Computed values

Task: estimate the RPBE//rev-vdW-DF2 result for Ir(CH$_{3}$C(O)CHC(CH$_{2}$)O)(CO)$_{2}$* on Ir(100) (remark: the same calculation in rev-vdW-DF2 missed its lab check).
Answer: formation energy (against Ir(s), CH4(g), H2O(g) and H2(g)) 9.22 eV

Q: What does optB88-vdW//rev-vdW-DF2 give for Ru(CH$_{3}$CH(CH$_{2}$)CH$_{3}$)Cl(CO)$_{3}$ adsorbed on the Al/Ru-terminated RuAl(110) surface (remark: the same calculation in rev-vdW-DF2 missed its lab check; a ligand is bound by another atom than usual)?
A: The formation energy (against Ru(s), CH4(g), H2O(g), HCl(g) and H2(g)) is 3.78 eV.